First-principles data

Task: estimate the r²SCAN ΔSCF on r²SCAN+rVV10 geometries result for a surface In atom (bonded to 3 O, and to Ru of the adsorbate; 0.7 Å below the adsorbate-free surface's top heavy atom) beside intact adsorbed RuCp2 on bare amorphous InGaZnO4 (coverage 0.86 per nm²) (remark: its lab check passed, but had no case like this; one small patch, and a learned potential made the glass; its calibration, in a metal, may not carry over; a bond of the surface opens).
Answer: In 3d5/2 core-electron binding energy (CEBE) from the adsorbate-free substrate's vacuum level on a scale anchored to one measured line 449.99 eV

Task: estimate the HSE06 ΔSCF on r²SCAN+rVV10 geometries result for a surface In atom (bonded to 5 O, and to N of the adsorbate; 0.7 Å below the adsorbate-free surface's top heavy atom; one of 2 alike) beside the adsorbed product of the step SiMe3(NMe2) → SiMe3* + NMe2* on clean bixbyite In2O3(111) surface (surface coverage 0.56 nm⁻²) (remark: its lab check passed, but had no case like this; its calibration, in a metal, may not carry over; the product may have lower forms).
Answer: In 3d5/2 core-electron binding energy (CEBE) from the adsorbate-free substrate's vacuum level on a scale anchored to one measured line 449.08 eV

Task: estimate the HSE06 ΔSCF on r²SCAN+rVV10 geometries result for a surface In atom (bonded to 3 P, and to Cl of the adsorbate; 0.2 Å below the adsorbate-free surface's top heavy atom) beside reacted Cl2 (split into Cl (on In) and Cl (on P)) on clean InP(110) slab (surface coverage 0.68 nm⁻²) (remark: its lab check passed, but had no case like this; its calibration, in a metal, may not carry over; other products may be lower).
Answer: In 3d5/2 core-electron binding energy (CEBE) from the adsorbate-free substrate's vacuum level on a scale anchored to one measured line 449.19 eV

Q: What does r²SCAN ΔSCF on r²SCAN+rVV10 geometries give for an In atom (bonded to 2 C, and to 2 Ni of the surface) of intact adsorbed InMe3 on pristine (010) facet of Pnma NiSi (smallest lattice constant b) (surface coverage 0.89 nm⁻²) (remark: its lab check passed, but had no case like this; the thin slab distorts; the surface is metastable, as it has a lower form; partly dissociated, with a bond stretched by over 18%; its calibration, in a metal, may not carry over; at best metastable, as a reacted form is lower)?
A: The In 3d5/2 binding energy (referenced to the Fermi level, calibrated to one measured line) is 443.80 eV.

Task: estimate the r²SCAN ΔSCF on r²SCAN+rVV10 geometries result for an In atom (in CH4InO; bonded to O and C, and to 2 O of the surface) of the adsorbed product of the step O-InMe2* + H2O → O-InMe(OH)* + CH4 (earlier: InMe3 binds at O-H and loses Me as CH4) on (0001) face of wurtzite-structure ZnO after hydroxylation, carrying 5.6 OH bridges per nm² (surface coverage 0.92 nm⁻²) (remark: its lab check passed, but had no case like this; the slab has an unscreened polarization field; the slab's own field lowers the top's lines by roughly 0.2 eV against the substrate's; its calibration, in a metal, may not carry over; the product may have lower forms).
Answer: In 3d5/2 core-electron binding energy (CEBE) from the adsorbate-free substrate's vacuum level on a scale anchored to one measured line 447.83 eV

Q: What does HSE06 ΔSCF on r²SCAN+rVV10 geometries give for an In atom (bonded to 3 C, and to O of the surface) of intact adsorbed InMe3 on a-SiO2 (4.1 OH/nm²) (surface coverage 0.69 nm⁻²) (remark: its lab check passed, but had no case like this; one small patch, and a learned potential made the glass; the surface is metastable, as it has a lower form; its calibration, in a metal, may not carry over)?
A: The In 3d5/2 core-electron binding energy (CEBE) from the adsorbate-free substrate's vacuum level on a scale anchored to one measured line is 449.68 eV.

Task: estimate the RPBE ΔSCF on r²SCAN+rVV10 geometries result for an In atom (in CH3In; bonded to C, and to 4 W of the surface) of reacted InMe3 (split into CH3In (on W) and 2 × CH3 (on W)) on bare W(110) slab (surface coverage 0.88 nm⁻²) (remark: its lab check passed, but had no case like this; its calibration, in a metal, may not carry over; other products may be lower).
Answer: In 3d5/2 binding energy (referenced to the Fermi level, calibrated to one measured line) 443.51 eV

Q: What does r²SCAN ΔSCF on r²SCAN+rVV10 geometries give for an In atom (in C2H6In; bonded to 2 C, and to 2 F of the surface) of reacted InMe3 (split into C2H6In (on F) and CH3 (on Hf)) on fluorinated (-111) facet of m-HfO2 (θ_F = 18.3 nm⁻²) (surface coverage 0.76 nm⁻²) (remark: its lab check passed, but had no case like this; the surface is metastable, as it has a lower form; its calibration, in a metal, may not carry over; other products may be lower)?
A: The In 3d5/2 core-electron binding energy (CEBE) from the adsorbate-free substrate's vacuum level on a scale anchored to one measured line is 452.13 eV.

Task: estimate the RPBE ΔSCF on r²SCAN+rVV10 geometries result for an In atom (in ClIn; bonded to Cl, and to 3 Rh of the surface) of reacted InCl3 (split into ClIn (on Rh) and 2 × Cl (on Rh)) on bare Rh(111) slab (surface coverage 1.01 nm⁻²) (remark: its lab check passed, but had no case like this; its calibration, in a metal, may not carry over; other products may be lower).
Answer: In 3d5/2 binding energy (referenced to the Fermi level, calibrated to one measured line) 443.88 eV

Task: estimate the HSE06 ΔSCF on r²SCAN+rVV10 geometries result for an In atom (bonded to 3 C, and to O of the surface) of intact adsorbed InMe3 on clean MgO(100) slab (surface coverage 0.71 nm⁻²) (remark: its lab check passed, but had no case like this; its calibration, in a metal, may not carry over).
Answer: In 3d5/2 core-electron binding energy (CEBE) from the adsorbate-free substrate's vacuum level on a scale anchored to one measured line 448.43 eV